Simulation summary

Cu3Au2Zn6 [Imm2, no. 44] by r²SCAN -> intraband plasma frequency 6.36 eV, √⟨v_F²⟩ 9.73 ×10⁵ m/s, bulk resistivity × electron mean free path 12.2 ×10⁻¹⁶ Ω m², minimum plasma frequency 5.67 eV, maximum plasma frequency 7.20 eV, resistivity × MFP along the best axis 9.85 ×10⁻¹⁶ Ω m²